Calculated properties

MS0 gives tetragonal Zr2Pt2GaBi(110) surface (space group I-42d) (slab thickness = 8.9 Å) a work function of 3.9 eV.
PBEsol gives rhombohedral Ba2NiCu(11-20) surface (space group R3m) (slab thickness = 8.6 Å) a work function of 2.6 eV.
HSE06 gives tetragonal Nb8Rh(110) surface (space group I4/mmm) (slab thickness = 13.7 Å) a work function of 4.6 eV.
r2SCAN predicts that the (110) surface of W8Cr (space group I4/mmm) (13.2 Å film) has a work function of 4.9 eV.
PBEsol predicts that a (010) film of Sc6SiSe5 (about 12 Å thick ({110} on the underlying cubic axes), with Y for the outermost Sc) has a work function of 2.8 eV.
HISS predicts that tetragonal Nb2Rh(101) surface (space group I4/mcm) (slab thickness = 10.0 Å) has a work function of 4.2 eV.
PBEsol gives cubic Mo3Zn2N(001) surface (space group P4132) (slab thickness = 6.7 Å) a work function of 4.3 eV.
WC gives tetragonal LaCo2As2(101) surface (space group I4/mmm) (slab thickness = 7.5 Å) a work function of 4.3 eV.
HSEsol gives a (11-20) film of Ti2GaN (about 9 Å thick (on the ordered crystal's own axes)) (remark: doubtful: this k-mesh is coarse for a metal) a work function of 3.2 eV.
HSE06 gives trigonal RuAgCu2(11-20) surface (space group P3m1) (slab thickness = 4.0 Å) (remark: doubtful) a work function of 4.2 eV.
HSE06 gives the (010) surface of Ca6AgGa5 (space group Cmmm) (23.0 Å film) a work function of 3.3 eV.
PBEsol gives monoclinic Ca2Pt2In(010) surface (space group C2/c) (slab thickness = 8.5 Å) a work function of 3.4 eV.
mBEEF gives a neutral scandium vacancy (V_Sc) in a sheet of ScTe3 (32-atom simulation cell) (remark: doubtful) a work function of 5.2 eV.
PBEsol gives orthorhombic ZrInSn(001) surface (space group Cmcm) (slab thickness = 6.2 Å) a work function of 4.0 eV.
HSE12 gives a thin (110)-oriented layer of LaNi3Zn2 (thickness t ≈ 12 Å (ordered-cell indices), Pt substitution at the outermost Ni sites) a work function of 3.8 eV.
PBEsol predicts that the (100) surface of VRh2 (space group Pnma) (10.3 Å film) has a work function of 4.5 eV.
HISS predicts that a thin (001)-oriented layer of ZrTa8Nb2 (thickness t ≈ 7 Å (ordered-cell indices), W substitution at the outermost Ta sites) has a work function of 3.9 eV.
PBEsol gives hexagonal AuIn(10-10) surface (space group P63/mmc) (slab thickness = 7.4 Å) a work function of 4.0 eV.
PBEsol gives tetragonal Zr4CuAs(101) surface (space group P4/mcc) (slab thickness = 8.3 Å) a work function of 3.6 eV.
PBEsol predicts that rhombohedral PtPdNi2(11-20) surface (space group R-3m) (slab thickness = 8.0 Å) has a work function of 4.9 eV.
HSE06 gives the (0001) surface of In2Te (space group P-3m1) (11.0 Å film) a work function of 3.3 eV.
PBEsol predicts that tetragonal MnPt7Ge2(100) surface (space group I4/mmm) (slab thickness = 5.9 Å) has a work function of 5.1 eV.
PBEsol gives monoclinic Pd2Au3Sn2(010) surface (space group C2/m) (slab thickness = 3.5 Å) a work function of 4.6 eV.
r2SCAN+rVV10 predicts that the (010) surface of Zr2Co2Al (space group Immm) (13.0 Å film) has a work function of 4.3 eV.
HSE06 predicts that tetragonal Sr3Ti2O6(101) surface (space group I4/mmm) (slab thickness = 11.5 Å) has a work function of 1.8 eV.
r2SCAN predicts that a thin (001)-oriented layer of Y5Ir2 (around 7 Å in thickness) has a work function of 3.1 eV.
r2SCAN predicts that an atomically thin sheet of GaVCGe (remark: doubtful) has a work function of 4.1 eV.
PBEsol predicts that a thin (100)-oriented layer of CdCoOS (thickness t ≈ 11 Å (ordered-cell indices), Pb substitution at the outermost Cd sites) (remark: doubtful: the cells may differ in a second way, such as a distortion that only some of them made, so their differences needn't come from the stated change) has a work function of 4.5 eV.
v2-sregTM predicts that tetragonal CaNiPN(100) surface (space group P4/nmm) (slab thickness = 10.9 Å) has a work function of 3.4 eV.
HSE03 predicts that hexagonal CrRh3(11-20) surface (space group P-6m2) (slab thickness = 5.3 Å) has a work function of 4.5 eV.
r2SCAN predicts that a thin (0001)-oriented layer of Co3Zn2Ge2 (thickness t ≈ 13 Å (ordered-cell indices), Ag substitution at the outermost Zn sites) has a work function of 3.9 eV.
PBEsol gives the (110) surface of Ni2AgSi (space group P4/mmm) (3.9 Å film) a work function of 4.7 eV.